Calculated properties

Task: estimate the PBE result for ZnTe (F-43m).
Answer: a-axis length 6.179 Å
When it is measured, a = 6.104 Å (sphalerite).

Q: What does PBE give for IrNi<sub>5</sub>Pt<sub>2</sub>Si<sub>4</sub> (P3m1, #156)?
A: The a-axis length is 3.918 Å and the cell length c is 11.48 Å.

Q: What does PBEsol give for Fe<sub>4</sub>Ni (C2/m, #12)?
A: The a-axis length is 11.61 Å, the unit-cell parameter b is 3.976 Å, the cell length c is 2.429 Å, the ρ is 8.430 g/cc, the average nearest-neighbor distance is 2.421 Å and the conventional-cell β is 97.72 degrees.

Q: What does PBE+D3(BJ) give for GaSbSe<sub>2</sub>Te (C2/m, #12)?
A: The a-axis length is 18.87 Å, the unit-cell parameter b is 3.919 Å, the cell length c is 6.907 Å, the ρ is 6.241 g/cc, the average nearest-neighbor distance is 2.709 Å and the conventional-cell β is 96.36 degrees.

Q: What does PBEsol give for TiVO4 (Pc)?
A: The a-axis length is 5.410 Å, the unit-cell parameter b is 4.555 Å, the cell length c is 5.393 Å, the ρ is 4.490 g/cc, the average nearest-neighbor distance is 1.851 Å and the conventional-cell β is 115.0 degrees.

Q: What does PBEsol give for a (111)-oriented slab of Pt<sub>3</sub>Zn (about 9 Å thick)?
A: The a-axis length is 5.472 Å, the average nearest-neighbor distance is 2.702 Å and the vertical height h between the lowest and highest atoms is 6.816 Å.

Task: estimate the r2SCAN result for Mo3Si (Fm-3m).
Answer: a-axis length 6.177 Å

Q: What does PBEsol give for O substituting for N (next to 2 Ge and 1 Si) in Ge3Si3N8 (P-6) (1 in 16)?
A: The a-axis length is 7.906 Å, the cell length c is 2.994 Å, the average distance from the dopant site to its 3 nearest neighbors is 1.881 Å and the relative change in volume per atom is 1.427 %.

Task: estimate the PBEsol result for a Cd-on-Li substitution (CdLi) (10-fold site) in AlAs<sub>2</sub>AuLi<sub>2</sub> (R3m, #160) (12.5% Cd).
Answer: a-axis length 4.320 Å, average distance from the dopant site to its 10 nearest neighbors 2.990 Å and relative change in volume per atom 3.499 %

Q: What does PBEsol give for Ge<sub>2</sub>Si<sub>2</sub>TaW (Amm2, #38)?
A: The a-axis length is 4.646 Å, the unit-cell parameter b is 4.647 Å, the cell length c is 8.146 Å, the ρ is 10.69 g/cc, the average nearest-neighbor distance is 2.670 Å and the smallest interatomic separation is 2.663 Å.

Q: What does PBE+D3(BJ) give for BiSbSe<sub>3</sub> (R3m, #160)?
A: The a-axis length is 4.081 Å, the cell length c is 28.20 Å, the ρ is 6.953 g/cc, the average nearest-neighbor distance is 2.862 Å and the average spacing between neighboring layers is 9.398 Å.

Q: What does PBE+D3(BJ) give for a Sb-on-Ta substitution (SbTa) in MoS<sub>2</sub>Se<sub>2</sub>Ta (P-6m2, #187) (25% Sb)?
A: The a-axis length is 3.297 Å, the cell length c is 12.50 Å, the average distance from the dopant site to its 6 nearest neighbors is 2.751 Å and the relative change in volume per atom is 1.876 %.

Q: What does PBEsol give for a Pb-on-Ga substitution (PbGa) in BGaSb<sub>2</sub> (P3m1, #156) (11.1% Pb)?
A: The a-axis length is 3.990 Å, the cell length c is 6.774 Å, the average distance from the dopant site to its 4 nearest neighbors is 2.801 Å and the relative change in volume per atom is 2.090 %.

Q: What does PBE give for elemental silver (I4/mmm, #139)?
A: The a-axis length is 2.936 Å, the cell length c is 4.134 Å, the ρ is 10.06 g/cc, the average nearest-neighbor distance is 2.929 Å and the mean nearest-neighbour (NN) distance of silver for a coordination number of 12 is 2.931 Å.
Experiment gives Ag (Fm-3m) a density of 10520 kg/m³ (293 K, 99.9% purity).

Q: What does PBEsol give for galena (PbS) (Fm-3m)?
A: The a-axis length is 5.903 Å, the ρ is 7.726 g/cc, the average nearest-neighbor distance is 2.951 Å and the mean nearest-neighbour (NN) distance of sulfur for a coordination number of 6 is 2.951 Å.
As measured, it has a = 5.935 Å and a density of 7.5 g/cm³ (300 K).

Q: What does PBEsol give for an In-on-Si substitution (InSi) (site 8 of 12) in ordered Ge<sub>0.25</sub>Si<sub>0.75</sub> (P3m1, #156) (1 in 48)?
A: The a-axis length is 3.872 Å, the cell length c is 25.63 Å, the average distance from the dopant site to its 4 nearest neighbors is 2.519 Å and the relative change in volume per atom is 0.848 %.